Computed values

SCAN predicts that the barium tungsten tin oxide Ba4WSnO8 (P4/mmm, #123) has a volume per atom of 15.9 Å³ per atom. PET-OMat-S (machine-learned potential) gives MnNbZn4 (F-43m) a modulus of rigidity (Hill average) of 60.58 GPa, a VRH-averaged elastic modulus E of 151.0 GPa, an elastic constant C11 of 175.9 GPa, an elastic constant C12 of 60.94 GPa, an elastic constant C44 of 62.76 GPa and a ν_VRH of 0.246. HSE06 predicts that La2NiHfO6 (R-3) (remark: not the ground state) has a volume per atom of 13.0 Å³ per atom. HSEsol gives C18H12N2S2 (C2, #5) a calculated direct band gap of 3.824 eV and a reciprocal of the direction-averaged inverse hole effective mass of 2.299 m_e. mBEEF gives RbCd4P2Bi (R-3m, #166) a volume per atom of 28.5 Å³ per atom. LDA gives the potassium manganese sulfide KMn2S2 (I4/mmm, #139) (remark: doubtful: the result may owe much to the strain of another method's geometry) a net magnetization of 0.76 μB/atom. r2SCAN predicts that the beryllium zinc selenide BeZnSe2 (Cm, #8) (+1.6% uniaxial strain along [010], other dimensions held) has a reciprocal of the direction-averaged inverse hole effective mass of 0.386 m_e, a strain energy Es of 1.900 meV atom⁻¹ and a uniaxial stress (tension positive) of 2.026 GPa. rev-vdW-DF2 gives HBr3 (P2_1/m, #11) an onset energy of strong light absorption (abs. coeff. 10/μm) of 2.056 eV, a reflectivity R(λ = 589 nm) of 24.00 %, a refractive index at a wavelength of 589 nm of 2.780, an imaginary part of the refractive index at 589 nm of 0.586, a refractive index at a wavelength of 193 nm of 1.879 and an imaginary part of the refractive index at 193 nm of 0.486. PBEsol gives Au3Pd intermetallic (I4/mmm, #139) (on the lattice of Au3Cu) (remark: doubtful) a mean Fermi velocity ⟨vF⟩ of 9.689 10⁵ m/s. PET-MAD-S 1.6 (machine-learned potential) gives a freestanding sheet of ScGeBiTe4 (+0.5% biaxial strain in its plane) a strain energy Es of 0.335 meV atom⁻¹ and a mean in-plane 2D stress (positive = tensile) of 0.463 N/m. PBEsol predicts that rhombohedral lanthanum gallate (remark: doubtful) has a reciprocal of the direction-averaged inverse hole effective mass of 1.286 m_e. MACE-MPA-0 (machine-learned potential) predicts that SrSiS3 (Pm-3m, #221) has a modulus of rigidity (Hill average) of 34.83 GPa, a VRH-averaged elastic modulus E of 89.35 GPa, an elastic constant C11 of 121.9 GPa, an elastic constant C12 of 41.87 GPa, an elastic constant C44 of 31.73 GPa and a ν_VRH of 0.283. PBEsol predicts that Mn7Al2 (P-3m1) (remark: doubtful) has a N(E) within ~0.2 eV of EF of 1.013 states/eV per atom, a DOS spin polarization near EF of 79.29 % and a maximum site-projected spin moment of 2.235 μB. PBEsol+DMFT gives the vanadium molybdenum phosphide VMoP2 (P6_3/mmc, #194) a maximum dynamically screened moment of a d shell in the paramagnetic state of 0.258 μB, a maximum equal-time d-shell moment of 1.869 μB and a quasiparticle mass enhancement factor m*/mb of 1.243. MS1 gives MnNi3Se2S2 (Cmm2, #35) (on the lattice of CoNi3Se2S2) a N(E) within ~0.2 eV of EF of 0.614 states/eV per atom. r2SCAN predicts that BaGe3O4 (P-62c, #190) has a reciprocal of the direction-averaged inverse hole effective mass of 0.820 m_e.